First-principles data

the Σ41 (443)[1-10] symmetric tilt grain boundary in bcc Mo was studied in r2SCAN + Landauer transport (remark: this method missed its lab check; may not be converged), where its specific resistance equals 0.903 fΩ m², its 1 − T̄ (T̄ = mean electron transmission probability) equals 52.1 % and its Landauer–Büttiker conductance per unit area equals 0.5776 ×10¹⁵ S/m². iridium interstitial in amorphous SiO2 (q = -1, ensemble mean over amorphous models, lowest-energy site in each) was studied in r2SCAN meta-GGA (remark: this method missed its lab check; a learned potential made the glass), where its nearest-neighbour distance from Ir equals 1.96 Å. Within r2SCAN+rVV10, the reaction Si-N + H2 → Si-H + H-N of one molecule with one Si-N bond in Si-rich a-SiN:H with 13 at.% H (Si52N56H16 model) (local geometry of one bond selected for a low transition state: length 1.85 Å, Si–N–Si angles involving it 110° and 131°, 4 N nearest neighbours at the attacked Si, 3 Si at the leaving N) (remark: this method missed its lab check on reaction energies; the glass is a bond-switching model) is found to have an energy of the product minus that of the free molecule plus the empty glass of -0.43 eV. Within HISS, oxygen interstitial near the heterointerface of an amorphous HfO2 film on amorphous In3GaZn2O8 (1.0 Å into the amorphous HfO2 from interface 1, bonded to 1 In + 2 O at charge +2, bonded to 1 Hf + 1 In + 1 Zn at charge -2) (remark: one site in one model; the same calculation in HSE06 missed its lab check) is found to have an effective correlation energy U_eff at charge state +1 of 1.79 eV, an effective correlation energy U_eff at charge state 0 of 1.00 eV and an effective correlation energy U_eff at charge state -1 of -0.91 eV. Ge-substituted hexagonal MoSi2(10-11) (one Mo site, 2.4 Å below the Si-terminated surface) was studied in BEEF-vdW on rescaled rev-vdW-DF2 geometries (remark: the same calculation in rev-vdW-DF2 missed its lab check on pure metals; metastable, as a structure with a displaced host atom lies over 1 eV lower), where its Ge_Mo defect formation energy with chemical potentials from solid Ge and solid Mo equals 3.85 eV and its E_seg (vs. equivalent site 4.6 Å deep, negative when this site is preferred) equals -0.89 eV. The etch step (*O)3Ti(OH) + HF(g) + H2O(g) → (*O)3TiF + H2O(g) + H2O(g) (HF replacing OH, with H2O as the proton's relay; Ti in place of the reacting Si atom) on (101)-oriented α-cristobalite SiO2 with 4.9 single surface silanol groups per square nanometer (1.63 nm² surface cell) was studied in HSE06-D3(BJ)//r2SCAN+rVV10 with a CCSD(T) cluster correction (remark: r2SCAN+rVV10 missed its lab check on barriers; a barrierless path may exist; a higher saddle may lie on the way; the saddle covers only a later part of the step; the saddle covers only part of the step), where its reverse activation energy relative to the adsorbed products equals 0.18 eV. Within LAK on r2SCAN geometries, an O atom (bonded to 2 In and 1 Ga; 2.97 Å from the defect) at an O vacancy holding two H (charge +2; as one H on metal and a hydroxyl; the missing O was bonded to 2 In and 1 Ga; nearest metals Ga at 1.8 Å, In at 2.1 Å, In at 3.0 Å, Ga at 3.7 Å and Ga at 3.7 Å) in glassy InGaZnO4 (remark: such values missed their lab check; a learned potential made the glass) is found to have a ¹⁷O quadrupolar coupling constant C_Q of 4.79 MHz. t-phase Hf0.5Zr0.5O2 (space group P42/nmc) with 18.8 cation% Ge (σ = 0, single SQS configuration, Hf13Zr13Ge6O64) was studied in r2SCAN+rVV10 (remark: the tetragonal cell is distorted, and is tetragonal only on average), where its effective CN of Ge equals 4.8, its average bond length of Ge equals 1.850 Å, its effective CN of Hf equals 6.2, its average bond length of Hf equals 2.112 Å, its effective CN of Zr equals 6.2 and its average bond length of Zr equals 2.125 Å.